Calculations on the band of the rock of CH3 bonded to Si (mixed with the antisymmetric Si-C stretch of CH3 bonded to Si; the 2nd highest in wavenumber of 3 such; 2 modes per cell) at the reacting site after the step N-H* + SiMe3(NMe2) → N-SiMe3* + HNMe2 on Si(100)-(2×1), with one NH2 and one H on each dimer, and every NH2 on the same side of the row (1.2 nm² cell) with rev-vdW-DF2 (remark: not checked against measurements; the product may have lower forms) yield an infrared intensity (per cell, field normal to the surface) of 5.9 km/mol.
With harmonic transition-state theory on RPBE//rev-vdW-DF2, we obtain for the dissociation of adsorbed HCOOH into adsorbed CHOH and O on C2H5-precovered Ru(0001) (4.9 C2H5 per nm²) (lateral cell area: 1.02 nm²) (remark: the layer has a lower arrangement that the search missed; the barrier may be too high, as the path starts above the reactants' lowest state; the search may have missed a lower arrangement of the layer) a log10 of the reaction probability per collision from the gas (300 °C, if the layer doesn't block it) of -20.2.
Calculations on Ru_6/β-Si3N4(10-10), NH2 density 4.5 nm⁻², NH density 4.5 nm⁻² (lowest-energy geometry found, no chemical reaction with the support) with r2SCAN+rVV10 (remark: this method missed its lab check; rests on an intact structure that is metastable against reacting with the surface) yield an energy to split into adsorbed clusters of 4 and 2 atoms of 4.50 eV.
With r2SCAN+rVV10//rev-vdW-DF2, we obtain for *CH3CH2I → *CH3CHI + *H over W(110) (remark: the same calculation in rev-vdW-DF2 missed its lab check; the path may rise further; only an estimate, as no saddle converged; a reactant or product has no intact minimum; further bonds break past the saddle) an activation barrier from the adsorbed reactant of 0.11 eV and an energy of the transition state relative to the gas-phase reactant of -1.45 eV.
Calculations on an O atom (bonded to C; one of 5 alike) of intact adsorbed W(CO)6 on surface-hydroxylated m-ZrO2(-111) (4.5 OH_br/nm²) (at a coverage of 0.75/nm²) with r2SCAN+rVV10 yield a bond length O-C of 1.15 Å and a height above the adsorbate-free surface's top heavy atom of 1.8 Å.
Calculations on perovskite KNbO3 ((111) film at 0% biaxial strain, space group Cm, pseudocubic axes a ≤ b ≤ c, single domain at 0 K and fixed strain) with DFT-PBEsol (remark: the same calculation in r2SCAN+rVV10 missed its lab check; functionals give different space groups; the cell is polar, so this may be a frozen ferroelectric's response) yield a lowest principal static permittivity of 30.6, a middle principal static permittivity of 49.3 and a highest principal static permittivity of 59.3.
Calculations on a Zn atom (bonded to 4 O at 1.93 to 2.07 Å) in amorphous indium zinc oxide with an atomic In:Zn ratio of 1:5 (undefected host, quenched structure no. 5) with r2SCAN with semicore states (remark: such values missed their lab check; a learned potential made the glass) yield a quadrupole coupling C_Q of ⁶⁷Zn of -20.6 MHz.
With PBEsol on HSE06 geometries, we obtain for Hf at the Al position in w-AlN (charge -1, spin 1, about Cs symmetry, nucleus: Al with 4 N at 1.81 to 1.90 Å, 3.24 Å from the atom with the most spin, mean of 2 alike) (remark: the ground state is unsure; the isotropic part lacks core polarization) an isotropic ²⁷Al hyperfine coupling a of 40.9 MHz and an axial ²⁷Al hyperfine coupling b (A∥ = a + 2b) of 1.26 MHz.